Calculated properties

[r²SCAN] ZnPd₃NiSr₅ (Cmc2₁): heat of formation = -0.4 eV per atom
[r²SCAN] Al₂La₂B₉ (I4/mmm): heat of formation = -0.5 eV per atom
[r²SCAN] RhLa (Cmcm): heat of formation = -0.8 eV per atom [measured: formation enthalpy -113 kJ/mol (298 K, high temperature calorimetry)]
[r²SCAN] Ti4TaC4 (I4/m): heat of formation = -0.9 eV per atom
[r²SCAN] Hg₅Hf₉C₈ (C2/m): heat of formation = -0.8 eV per atom
[r²SCAN] Sn₄TiGe₃O₁₂ (R-3): heat of formation = -1.9 eV per atom
[r²SCAN] Ti₈YbO₆ (P2/m): heat of formation = -2.3 eV per atom
[r²SCAN] CrTa₄Si₃ (I4/mcm): heat of formation = -0.6 eV per atom
[r²SCAN] TcTa₁₁Ge₂₄ (Pmmm): heat of formation = -0.1 eV per atom
[r²SCAN] TaSc₄N₅ (Immm): heat of formation = -2.0 eV per atom
[r²SCAN] Hg3Pt2Ir3Te6 (Cmcm): heat of formation = -0.2 eV per atom
[r²SCAN] Ru₄HgTl₃O₁₄ (R-3m): heat of formation = -1.0 eV per atom
[r²SCAN] TiHfPtSr₃O₉ (P2₁/c): heat of formation = -3.0 eV per atom
[r²SCAN] V₄Ta₂O₁₅ (P4/n): heat of formation = -2.7 eV per atom
[r²SCAN] AuPbAgO₂ (C2/c): heat of formation = -0.6 eV per atom
[r²SCAN] Sc3B5Sb (P-6m2): heat of formation = -0.8 eV per atom
[r²SCAN+rVV10] Mo2Sb2O11 (R32): heat of formation = -1.8 eV per atom
[r²SCAN+rVV10] Na₃ON₃ (P4/mbm): heat of formation = -0.7 eV per atom
[HSE] calcite-type indium borate (R-3c): heat of formation = -2.1 eV per atom
[r²SCAN] Ti₁₅NiMg₁₆O₄₈ (R3): heat of formation = -3.1 eV per atom
[GGA-PBEsol] SnLa₂BaOS (P4/nmm): heat of formation = -2.0 eV per atom
[r²SCAN] TlSc₂B₃ (P-3m1): heat of formation = -0.7 eV per atom
[r²SCAN] CuTa₁₆Ti₁₆C₁₅N₁₆ (R3m), NSP calculation: heat of formation = -1.2 eV per atom
[r²SCAN] NbAgKCsS₄ (C2/c): heat of formation = -1.2 eV per atom
[r²SCAN] Pd30Rh6Te23 (P1): heat of formation = -0.3 eV per atom
[r²SCAN] AgCaSF (Pccm): heat of formation = -2.2 eV per atom
[r²SCAN+rVV10] HgZrSiTe (P4/nmm): heat of formation = -0.7 eV per atom
[r²SCAN+rVV10] InCd₆Tl₂Li₃Te₄Se₈ (P2): heat of formation = -0.7 eV per atom
[r²SCAN] MgGa2GeN4 (Pmn21): heat of formation = -0.7 eV per atom
[HSE] LiZn2BS4 (I-4): heat of formation = -0.9 eV per atom
[r²SCAN] Re₇W (Fm-3m): heat of formation = 0.1 eV per atom
[r²SCAN] Al₄ThC₄ (I4/m): heat of formation = -0.3 eV per atom